First-principles data

Crystal, Space group, System, Method, Remark, Result
ZrTi₅Te₄, "Cmmm, #65", -, rVV10, -, density of states within about 0.4 eV of the Fermi level 0.874 states/eV per atom; shear modulus (Hill average) 30.47 GPa; Young's modulus (Hill average) 75.97 GPa; highest zone-centre vibration of the computed cell 263.7 cm⁻¹; energy of mixing from Zr3Te2 and Ti3Te2 in the I4/mmm structure 17.65 meV/atom; Poisson's ratio (Hill average) 0.246
Cd₃HgSe₄, "R3m, #160", lattice parameters set to Cd₃HgS₄ values, Stillinger-Weber (force field), without LO-TO splitting, highest zone-center phonon frequency 282 cm⁻¹
BiSbIn₂O₆, "Pmn2₁, #31", -, HSE12, -, hole mass (harmonic mean over directions) 3.156 m_e; energy of mixing from BiInO3 and SbInO3 in the Pnma structure 7.496 meV/atom
HfV₂Al₄, "I4/mmm, #139", -, DFT-r2SCAN, -, volume 16 Å³ per atom
Ti₂SnAsTe₂, "P4̄m2, #115", -, r2SCAN+D3(BJ), -, density of states within about 0.2 eV of the Fermi level 0.425 states/eV per atom
CaN₆, "Fddd, #70", lattice parameters set to SrN₆ values, B3LYP+SOC, -, calculated band gap 4.9 eV
Co₂NiCu₃Sn₆, "R3̄, #148", at 8 gigapascals, DFT-HSE06, -, volume 17 Å³ per atom
CaGa₃Al, "I4mm, #107", -, DFT-PBEsol, -, "density of states within about 0.2 eV of the Fermi level 0.202 states/eV per atom; Drude plasma energy (mean over directions) 4.718 eV; Drude plasma energy (in the basal plane) 5.436 eV; Drude plasma energy (along c) 2.773 eV; resistivity times mean free path, ρλ (mean over directions) 22.59 10⁻¹⁶ Ω m²; resistivity times mean free path, ρλ (in the basal plane) 17.52 10⁻¹⁶ Ω m²"
SnCd₂Te₃, "Pmn2₁, #31", -, DFT-HSE06, -, calculated smallest direct gap 2.037 eV
Y3RhAl3Ge2, P-62m, -, DFT-PBEsol, without LO-TO splitting, highest zone-center phonon frequency 344 cm⁻¹
Hf4N, Pm-3m, "-2.25% uniaxial strain along [001], other dimensions held", revTPSS, -, "density of states within about 0.2 eV of the Fermi level 0.844 states/eV per atom; energy relative to the unstrained cell 7.491 meV/atom; uniaxial stress, positive in tension -6.269 GPa"
YScAl4, F-43m, -, DFT-r2SCAN, -, "density of states within about 0.2 eV of the Fermi level 0.581 states/eV per atom; Drude plasma energy (mean over directions) 3.863 eV; resistivity times mean free path, ρλ (mean over directions) 15.83 10⁻¹⁶ Ω m²"
BeHg₂Zn₂Se₅, "I4̄m2, #119", "+2.4% strain along [100], no Poisson relaxation", DFT-HSE06, -, "calculated smallest direct gap 1.224 eV; energy relative to the unstrained cell 4.081 meV/atom; uniaxial stress, positive in tension 2.219 GPa"
Ti₆Al₃C₂N, "Cm, #8", "(010) biaxial strain, ε = +2.4%", DFT-HSE06, -, "density of states within about 0.4 eV of the Fermi level 0.337 states/eV per atom; energy relative to the unstrained cell 16.25 meV/atom; mean in-plane stress, positive in tension 7.740 GPa"
Au8SnSi, P-42m, -, DFT-r2SCAN, -, formation energy 0.0 eV per atom
MgPbSe₂, "Pmn2₁, #31", -, DFT (LDA), -, hole mass (harmonic mean over directions) 0.938 m_e